Within LAK with a full core hole on r²SCAN geometries, an O atom (neighbours Zn at 1.89 Å (which has 4 O), Zn at 1.95 Å (5 O), In at 2.02 Å (5 O); 3.09 Å from the defect) at an O vacancy (charge +2; the missing O was bonded to 1 In, 1 Ga and 2 Zn; nearest metals In at 2.4 Å, Zn at 2.4 Å, Ga at 2.6 Å, Zn at 3.0 Å and Zn at 3.2 Å) in amorphous InGaZnO4 (cooled at 270 K/ps) (1 eV broadening, energy scale calibrated to ZnO's measured peak) (remark: such values missed their lab check; a learned potential made the glass) is found to have a leading-edge position of the O K-edge XAS at σ_abs = 0.25 Mb of 530.89 eV, a spectral centroid E_c of the oxygen K-edge absorption in the range 528 to 548 eV of 538.37 eV, an O K-edge XAS peak position (1st of 3 peaks) of 533.6 eV, an absorption peak position E_peak at the O K edge (peak 2 of 3) of 536.5 eV and an O K-edge absorption peak energy (3rd of 3 peaks) of 541.5 eV. the gas-phase reaction GaH(NMe2)2 → GaH(NMe2) + NMe2 was studied in a collision-limit estimate on PBE0-D3(BJ) (remark: not checked against measurements), where its maximum possible log10 k∞ at 200 °C, k∞ in s⁻¹ equals -13.1, its maximum possible log10 k∞ at 300 °C, k∞ in s⁻¹ equals -7.4 and its maximum possible log10 k∞ at 400 °C, k∞ in s⁻¹ equals -3.3. Within ωB97M-V/SMD//B3LYP-D4, the aqueous cleavage of the Zr-O bond of Zr(OH)3-OZr(OH)3 (a cluster model of ZrO2) by water (3 further explicit waters, in pure water, hydrolysis) (remark: this method missed its lab check; the change with temperature is unreliable; the metal has fewer neighbors than in many solids, so may react far more easily than its film; the metal may hold too few waters; ωB97M-V's barriers on metals are below measured ones; forms with a further bridge, which can be much lower, were left out) is found to have a Gibbs free energy barrier at 80 °C (largest rise from the reactants or any preceding minimum) of 55.8 kJ mol⁻¹, a log10(k_Eyring/s⁻¹) per bond at 80 °C in pure water of 4.6, a Gibbs free energy barrier at 160 °C (largest rise from the reactants or any preceding minimum) of 58.1 kJ mol⁻¹ and a log10(k_Eyring/s⁻¹) per bond at 160 °C in pure water of 6.0. Within r²SCAN ΔSCF, an O atom (of a hydroxyl; neighbours Ga at 2.01 Å (which has 5 O), Zn at 2.14 Å (4 O), In at 2.33 Å (6 O); H at 0.985 Å; 0.98 Å from the defect) at interstitial H (charge +1; as a hydroxyl; nearest metals Ga at 2.5 Å, Zn at 2.7 Å, In at 2.8 Å, Ga at 3.4 Å and Ga at 3.4 Å) in amorphous multicomponent oxide with In, Ga and Zn cations in a mole ratio of 1:3:2 (remark: a learned potential made the glass; without the cell's charged background, about 0.2 eV higher per unit of positive charge) is found to have an O 1s core-level binding energy shift relative to the O average in the defect-free film of 1.91 eV. Within HSE06 ΔSCF on r²SCAN geometries, a Ti substitutional on Hf (Ti_Hf) in ordered Hf0.5Zr0.5O2 (Pc, #7) (polar orthorhombic phase, Hf and Zr in alternate (001) planes, charge 0, atom: O with 1 Hf at 2.08 Å, 2 Zr at 2.09 to 2.21 Å and 1 Ti at 2.41 Å, 2.4 Å from the defect) (remark: such values missed their lab check) is found to have an O 1s binding energy shift with respect to the corresponding site in the pristine bulk of -0.34 eV and a ΔE_B(O 1s) relative to the perfect-crystal O site average of -0.10 eV. Within harmonic transition-state theory on rev-vdW-DF2, the reaction CHC(O)CHC(C)O* + O* → CC(O)CHC(C)O* + OH* on Rh(211) (remark: this method missed its lab check on barriers) is found to have a 200 °C forward rate constant per site at unit coverages, log10(k/s⁻¹) of 0.8, a 300 °C forward rate constant per site at unit coverages, log10(k/s⁻¹) of 2.9, a 400 °C forward rate constant per site at unit coverages, log10(k/s⁻¹) of 4.4 and a 300 °C reverse rate constant per site at unit coverages, log10(k/s⁻¹) of -3.1. GaPd5As (P4/mmm, #123) (after r2SCAN structural relaxation) was studied in HSE06 + Boltzmann transport with a constant mean free path (remark: the same calculation in r2SCAN missed its lab check), where its 295 K Hall concentration (unsigned, from the mean Hall coefficient) equals 2.98 ×10²² cm⁻³ and its Hall-effect mobility at 295 K per nm of carrier mean free path equals 0.536 cm²/(V s). A Ti atom (bonded to 1 H at 1.98 Å and 5 N at 2.02 to 2.17 Å; bonded to the added H; in the electrode's outer plane) at H on O's site (1.8 Å into the amorphous Al2O3 from the electrode's outer plane) in a stack of metal-insulator-metal stack (amorphous Al2O3, TiN(001) electrodes, O excess of 5.2 atoms/nm²) was studied in LAK ΔSCF on r²SCAN geometries (remark: atoms' shifts narrowly missed their lab check; one small model of the interface; the stack has a lower, rebuilt form), where its Ti 2p3/2 core-level binding energy referenced to E_F and calibrated against one experimental peak equals 455.35 eV and its Ti 2p core-electron binding energy (CEBE) minus its mean inside the electrode without the defect equals 0.43 eV. Mg on Hf's site in HfO2 (Pca21) was studied in DFT-HSE06 (remark: a charge may not be stable), where its most positive thermodynamically stable charge state equals 1 e and its lowest stable net charge equals -2 e. Within HSE06 ΔSCF on r²SCAN+rVV10 geometries, an F atom (bonded to Si of the surface; F-surface Si 1.58 Å; one of 2 alike) of reacted NF3 (split into N (on Si) and 3 × F (on Si)) on Cl-terminated Si(100)-(2×1) (one Cl per dimer atom) (θ = 0.85 nm⁻²) (remark: not checked against measurements; other products may be lower) is found to have a F 1s XPS chemical shift referenced to the F atom bonded to N in the free NF3 molecule of -3.10 eV. Within DD-PBE0, interstitial F in a non-crystalline In-Ga-Zn mixed oxide (In:Ga:Zn = 1:1:4 by moles of metal) (site occupied as fluoride at defect charge -1, F bound 1.92 Å from Zn and 2.11 Å from In, electron chemical potential at the CBM, ½F2 reference state) (remark: a learned potential made the glass; not checked against measurements; one site in one model) is found to have a formation energy at charge -1 of -3.39 eV. Within ωB97M-V//ωB97X-D3(BJ), gaseous Mn(CO)2⁺ (cation of: dicarbonylmanganese) is found to have a spin multiplicity of the ground state of 5. The reaction Hf* + 4 F* + CO(g) → Hf vacancy + HfF4(CO)(g) at a top Hf atom (originally bonded to 6 F) on amorphous HfF4 model (A = 1.39 nm² per surface cell) was studied in HSE06-D3(BJ)//r²SCAN+rVV10 (remark: not checked against measurements; one site of one small amorphous model), where its overall reaction energy per atom removed equals 2.41 eV. The reaction [C5H9O2]* + MoO2Cl2 → Cl* + [C5H9O2]MoO2Cl* at a full inhibitor layer of pivalic acid (bound by tBuCOOH + OH* → C5H9O2* + H2O; 3.6 per nm²) on a-Al2O3 with a surface OH coverage of 7.2 per nm² (1.11 nm² periodic slab, gas held at 10 Pa) was studied in transition-state theory on r²SCAN+rVV10 (remark: not checked against measurements; a higher saddle may lie on the way; an unconfirmed saddle; one patch of a glass that a learned potential made; the slab has a lower form; with estimated vibrations), where its Arrhenius activation energy for reaction from the adsorbed state (400 °C) equals 2.14 eV, its log10 of the first-order pre-exponential factor for reaction of the adsorbed species in s⁻¹ at 400 °C equals 12.4, its log10 of the surface reaction rate constant relative to the adsorbed state, k in s⁻¹, T = 400 °C equals -3.7, its log10(k_rev/s⁻¹) at 400 °C equals 5.1 and its log10 of the forward turnover frequency in s⁻¹ at 400 °C, neglecting the reverse reaction equals -14.6. An O atom (bonded to 3 Ga; 3.98 Å from the defect) at an O vacancy holding one H (charge +1; as H on metal; the missing O was bonded to 3 Ga; nearest metals Ga at 1.7 Å, Ga at 2.0 Å, Ga at 2.0 Å, Ga at 2.9 Å and Ga at 3.1 Å) in Ga2O3 with an amorphous structure was studied in DFT-r2SCAN (remark: such values missed their lab check; a learned potential made the glass), where its oxygen-17 quadrupolar coupling C_Q equals 7.42 MHz and its asymmetry parameter of the nuclear quadrupole interaction equals 0.39. the Σ73 (981)[-111] symmetric tilt grain boundary in bcc Mo was studied in PBEsol + Landauer transport (remark: the same calculation in r2SCAN missed its lab check), where its AR equals 0.476 fΩ m², its electron reflection coefficient R (mean) equals 36.5 % and its area-normalised Landauer conductance, G/A equals 0.7664 ×10¹⁵ S/m². The reaction Zr(HCOO)4* → Zr vacancy + Zr(HCOO)4(g) at a top Zr atom (originally bonded to 6 F) on β-ZrF4 (100) facet (A = 1.54 nm² per surface cell) was studied in r²SCAN+rVV10 (remark: not checked against measurements; a state may be metastable), where its ΔE_des of the etch product equals 4.62 eV. Within DFT-r2SCAN, wurtzite AlN co-doped with Zn (16.7% of cation sites) and Zr (16.7% of cation sites) (cell and ions relaxed to zero stress, one Al32Zn8Zr8N48 SQS cell, single ferroelectric domain) (remark: the same calculation in r2SCAN+rVV10 missed its lab check) is found to have a piezoelectric tensor component d33 of 11.7 pm/V, a piezoelectric tensor component d31 of -4.5 pm/V, a piezoelectric tensor component d15 of -3.3 pm/V and a piezoelectric strain coefficient d33,f of a laterally clamped film, along c of 7.55 pm/V. Within ωB97M-V//ωB97X-D3(BJ), gaseous FeCpMe(CO)⁻ (anion of: carbonyl(cyclopentadienyl)(methyl)iron) is found to have a spin multiplicity of the ground state of 2. Within r²SCAN-D4//PBE0-D3(BJ), the gas-phase reaction SnMe(NMe2)3 + NH3 → SnMe(NH2)(NMe2)2 + HNMe2 (remark: not checked against measurements) is found to have a heat of reaction at 298 K (ΔH, negative if exothermic) of 0.8 kJ mol⁻¹. the BBB* → B2* + B* step on the Si-terminated IrSi(011) slab (axes b < a < c) was studied in RPBE//rev-vdW-DF2 (remark: the saddle has no imaginary mode on a rigid slab), where its activation energy (E_a) relative to the adsorbed reactant state equals 0.66 eV. Within CCSD(T)//PBE0-D3(BJ), the gas-phase reaction Nb(NtBu)H(NEt2)2 → Nb(NtBu)(NEt2) + HNEt2 (remark: not checked against measurements; the saddle lies below the separated products; the products need a change of spin) is found to have a single-step barrier height in enthalpy at 298 K of 208.0 kJ mol⁻¹. Within PBEsol ΔSCF on r²SCAN+rVV10 geometries, a C atom (in C6H16NSi; bonded to 3 H and Si; one of 2 alike) of the adsorbed product of the step O-H* + SiMe3(NEt2) → O-SiMe2(NEt2)* + CH4 on amorphous SiO2 with 4.1 OH per nm² (coverage 0.69 per nm²) (remark: its lab check passed, but had no case like this; one small patch, and a learned potential made the glass; the surface is metastable, as it has a lower form; the product may have lower forms) is found to have a C 1s core-level binding energy (CLBE, from the surface's pre-adsorption vacuum level, aligned to one measured peak) of 289.78 eV. Within DD-PBE0 on HSE06 geometries, a C substitutional on N complexed with a Ge substitutional on Si (C_N–Ge_Si) in β-Si3N4 (charge 0, spin 1/2, on the N site with 3 Si at a mean 1.73 Å, about Cs symmetry, nucleus: C with 2 Si at 1.80 Å and 1 Ge at 1.86 Å, part of the defect and with the most spin) is found to have an isotropic HFCC for ¹³C of 62.9 MHz, an anisotropic ¹³C HFC A_aniso (A∥ = A_iso + 2A_aniso) of 67.3 MHz and a spin density integrated over the atom's Voronoi cell of 0.743 electrons. Within transition-state theory on rev-vdW-DF2//r²SCAN+rVV10, the reaction SiMe2(nBu)(NMe2) → C8H20NSi* + H* (by C-H scission, with the H going to the surface's N; SiMe2(nBu)(NMe2) = butyl(dimethylamino)dimethylsilane) on TiN(100) (clean surface) (1.16 nm² periodic slab, gas held at 10 Pa) (remark: this method missed its lab check on sticking probabilities; crowded by its periodic images; with estimated vibrations) is found to have a log10 of the surface reaction rate constant relative to the adsorbed state, k in s⁻¹, T = 250 °C of 2.6. Within rev-vdW-DF2, the reaction Pt(MeCp)(CH2)(CH3)2* → Pt(MeCp)(CH3)2* + CH2* on Si-terminated PtSi(011) (axes b < a < c) (remark: the barrier may be far too high, as the path may not begin at the reactant's lowest pose) is found to have a length of the breaking Pt-C bond in the transition state of 3.30 Å, an absolute value of the transition-state imaginary frequency, frozen slab of 63 cm-1, a q_Bader(ads) at the TS of -1.49 e and a zero-point energy correction to the forward activation energy of -0.07 eV. Within r²SCAN+rVV10, the reaction Mo(MeCp)(CO)2(NO) → Mo(CO)2(NO)* + MeCp* (Mo(MeCp)(CO)2(NO) = dicarbonyl(methylcyclopentadienyl)(nitrosyl)molybdenum) on Cu2O(100) with a bridging OH density of 5.6 nm⁻², as a model of the native oxide on Cu (slab cell with a surface area of 1.43 nm²) (remark: not checked against measurements) is found to have a ΔE, separated reactants → adsorbed products, annealed surface of 0.59 eV. W on the Si site at the (103)[010] symmetric tilt grain boundary in C11b WSi2 (boundary-plane supercell of 1.00 nm² containing one antisite atom) was studied in DFT-r2SCAN (remark: not checked against measurements), where its lowest segregation energy, referenced to a substitutional site in bulk WSi2 (negative values favour segregation) equals -1.96 eV. A C atom (bonded to O and 2 C, and to Ir of the surface; C-O 1.39 Å, C-C 1.49 to 1.53 Å, C-surface Ir 2.15 Å) of intact adsorbed hexafluoroacetylacetone (enol) on bare (111)-oriented iridium surface (θ = 0.98 nm⁻²) was studied in PBEsol ΔSCF on r²SCAN+rVV10 geometries (remark: its lab check passed, but had no case like this), where its C 1s core-level binding energy relative to E_F (calibrated against one experimental peak) equals 285.52 eV. A pair of Mn atoms, each substituting for Al, in Al (Fm-3m, #225) (108-site supercell, pair separation 4.87 Å, ideal site separation 4.88 Å, 2 common host neighbors, antiparallel spins) was studied in DFT-r2SCAN, where its magnetic moment on the Mn atom equals 3.28 Bohr magnetons. a neutral Br atom interacting with a neutral Kr atom in vacuum (lowest potential curve found, separated-atom asymptote set to zero) was studied in scalar-relativistic CCSD(T) (remark: not checked against measurements), where its pair potential V(r) at r = 1.2 Å equals 78.80 eV, its pair potential V(r) at r = 1.3 Å equals 53.97 eV, its pair potential V(r) at r = 1.4 Å equals 37.38 eV, its pair potential V(r) at r = 1.5 Å equals 26.37 eV, its pair potential V(r) at r = 1.6 Å equals 19.11 eV and its pair potential V(r) at r = 1.8 Å equals 9.822 eV. Within B2GP-PLYP-D3(BJ)//ωB97X-D3(BJ), the gas-phase dissociative ionization e⁻ + SiH(OMe)3 → Si(OMe)3 + H⁺ + 2 e⁻ (remark: not checked against measurements) is found to have a thermodynamic threshold energy at 0 K of 17.62 eV.